DFT results

Task: estimate the r2SCAN+rVV10 result for CeEuP2 (R-3m).
Answer: absorption of a small sphere in water (400 to 700 nm) 17 μm²/μm³ and absorption of a small sphere in water (700 to 1350 nm) 4.5 μm²/μm³

Task: estimate the r2SCAN result for FePd2Ag (P4/mmm).
Answer: magnetisation 0.75 T and spin polarisation at Fermi level -44 %

Q: What does r2SCAN give for ScPt4 (Imma)?
A: The formation energy is -0.8 eV/atom.

Task: estimate the r2SCAN result for Hf4InGeC2 (P-6m2).
Answer: mean Bader charge (Hf) 1.66 e, mean Bader charge (In) -0.94 e, mean Bader charge (Ge) -1.16 e and mean Bader charge (C) -2.28 e

Q: What does r2SCAN shifted to the HSE06 gap give for Sr3Sn2S7 (Pbam)?
A: The calculated onset above band gap is 0.33 eV, the onset of direct absorption at 10 per μm is 2.83 eV, the direct absorption at 589 nm is 3.9 per μm and the efficiency of an ideal solar cell 0.5 μm thick by direct absorption is 23.0 %.

Q: What does HSE06 give for CaAlSiH (P3m1)?
A: The calculated band gap is 0.9 eV.

Q: What does r2SCAN+rVV10 give for Na2UI6 (R-3)?
A: The net magnetic moment is 0.0 μB/atom.

Q: What does r2SCAN give for WCrFeAl (F-43m)?
A: The states at Fermi level with spin-orbit coupling is 0.49 per eV per atom and the cohesive energy with spin-orbit coupling is 4.77 eV/atom.

Task: estimate the r2SCAN result for Y3Bi5O12 (I-43m).
Answer: shear modulus 42.1 GPa, Young's modulus 105 GPa, Poisson ratio 0.25, density 7.53 g/cm³, hydrostatic bulk modulus 69.6 GPa and universal anisotropy index 0.16

Task: estimate the r2SCAN result for LaCu2Zn3 (P6/mmm).
Answer: elastic constant (C11) 142 GPa, elastic constant (C12) 64.2 GPa, elastic constant (C13) 66.9 GPa, elastic constant (C33) 160 GPa and elastic constant (C44) 50.1 GPa

Task: estimate the r2SCAN result for Sc2VRu5B2 (P4/mbm).
Answer: interband ε2 (0.5 eV) 54, interband ε2 (0.75 eV) 47, interband ε2 (1 eV) 32, interband ε2 (1.25 eV) 22, interband ε2 (1.5 eV) 21 and interband ε2 (2 eV) 30

Q: What does r2SCAN give for Ni8Ge2As (Immm)?
A: The states at the Fermi level per eV per atom of its element (Ni 3d) is 0.54, the states at the Fermi level per eV per atom of its element (Ge 4s) is 0.037, the states at the Fermi level per eV per atom of its element (Ge 4p) is 0.19, the states at the Fermi level per eV per atom of its element (As 4s) is 0.032 and the states at the Fermi level per eV per atom of its element (As 4p) is 0.40.

Task: estimate the r2SCAN+rVV10 result for Sn3SbTe2 (Immm).
Answer: states at the Fermi level per eV per atom of its element (Sn 5s) 0.17, states at the Fermi level per eV per atom of its element (Sn 5p) 0.21, states at the Fermi level per eV per atom of its element (Sb 5s) 0.026, states at the Fermi level per eV per atom of its element (Sb 5p) 0.58, states at the Fermi level per eV per atom of its element (Te 5s) 0.021 and states at the Fermi level per eV per atom of its element (Te 5p) 0.34

Task: estimate the r2SCAN+U shifted to the HSE06 gap result for CoGa2TeO8 (Cmmm).
Answer: refractive index at 589 nm (along a) 2.79, refractive index at 589 nm (along b) 2.21 and refractive index at 589 nm (along c) 2.43

Task: estimate the r2SCAN result for Sc4C2TeSe (P-6m2).
Answer: mean interband ε2 from 800 to 2500 nm 7.2

Task: estimate the r2SCAN result for SrCaAgSi3 (Fmmm).
Answer: mean Bader basin volume (Sr) 19.1 Å³, mean Bader basin volume (Ca) 14.8 Å³, mean Bader basin volume (Ag) 26.1 Å³ and mean Bader basin volume (Si) 25.5 Å³

Task: estimate the r2SCAN result for Mg2SbS (R-3m).
Answer: mean Bader basin volume (Mg) 6.2 Å³, mean Bader basin volume (Sb) 40.8 Å³ and mean Bader basin volume (S) 31.6 Å³

Task: estimate the r2SCAN+U result for Mn2FeV3(PO4)6 (P1).
Answer: elastic constant (C24) -4.1 GPa, elastic constant (C25) 0.9 GPa, elastic constant (C26) -15.0 GPa, elastic constant (C34) -5.7 GPa, elastic constant (C35) -12.5 GPa and elastic constant (C36) -2.5 GPa

Q: What does r2SCAN give for Ba2Mn2As2O (C2/m)?
A: The bulk modulus is 54 GPa.

Task: estimate the r2SCAN result for Li4Si2H (Cmmm).
Answer: resistivity times mean free path along worst axis 107 ×10⁻¹⁶ Ω m²

Task: estimate the r2SCAN result for Ba2Ni3Ge2 (Pmma).
Answer: nearest neighbours (Ni–Ge) 2.31 Å, nearest neighbours (Ba–Ni) 2.99 Å and nearest neighbours (Ba–Ge) 3.34 Å

Q: What does r2SCAN give for SrZn2InGe (I4mm)?
A: The states at the Fermi level per eV per atom of its element (Sr 4d) is 0.27, the states at the Fermi level per eV per atom of its element (Zn 3d) is 0.008, the states at the Fermi level per eV per atom of its element (In 5s) is 0.024, the states at the Fermi level per eV per atom of its element (In 5p) is 0.36, the states at the Fermi level per eV per atom of its element (Ge 4s) is 0.020 and the states at the Fermi level per eV per atom of its element (Ge 4p) is 0.18.

Task: estimate the r2SCAN result for Ti5Rh4Cu (P4/mmm).
Answer: nearest neighbours (Ti–Rh) 2.65 Å and nearest neighbours (Ti–Cu) 2.66 Å

Task: estimate the r2SCAN result for 193Ir Mössbauer spectroscopy of Sr2RuIrIn4 (Amm2).
Answer: isomer shift against Ir metal (Ir) 0.31 mm/s